Calculated properties

At the harmonic transition-state theory on RPBE//rev-vdW-DF2 level, the reaction Mo((CH3)3CN)2Cl2* + O* → Mo(CH3C(CH2)(CH3)N)((CH3)3CN)Cl2* + OH* on Mo(110) shows a log10 of the forward rate constant in s⁻¹ (200 °C, per site at unit coverages) of -7.2, a log10 of the forward rate constant in s⁻¹ (300 °C, per site at unit coverages) of -3.9, a log10 of the forward rate constant in s⁻¹ (400 °C, per site at unit coverages) of -1.5 and a log10 of the backward rate constant in s⁻¹ (300 °C, per site at unit coverages) of 5.6. At the harmonic transition-state theory on optB88-vdW//rev-vdW-DF2 level, the reaction NH3* → NH2* + H* on Ru(0001) precovered with 1.9 chd per nm² (1.59 nm² cell, chd: 1,3-cyclohexadiene) (remark: the same calculation in rev-vdW-DF2 missed its lab check on clean surfaces' barriers) shows a log10 of the forward rate constant in s⁻¹ (200 °C) of 3.6, a log10 of the forward rate constant in s⁻¹ (300 °C) of 5.2, a log10 of the forward rate constant in s⁻¹ (400 °C) of 6.5 and a log10 of the backward rate constant in s⁻¹ (300 °C, per site at unit coverages) of 2.3.